Computed values

Q: What does DFT (r2SCAN) give for tetragonal Ta$_4$NiP (#97) (partner: Cu(111))?
A: The work of adhesion at the interface with Cu(111) calculated with the r2SCAN functional is 4.15 J/m² and the wetting ratio with the copper (111) surface calculated using the r²SCAN meta-GGA is 1.32.